Calculated properties

With r²SCAN, we obtain for a chlorine-on-arsenic substitution in InAl₃As₄ (P4̄3m, No. 215) (ordered phase of the alloy) a nearest-neighbour distance dNN of Cl (neighbour: Al), charge +2 of 2.56 Å, a Δr(Cl) from the lattice site, q = +2 of 0.16 Å, a nearest-neighbour distance dNN of Cl (neighbour: Al), charge 0 of 2.34 Å and a Δr(Cl) from the lattice site, q = 0 of 1.08 Å.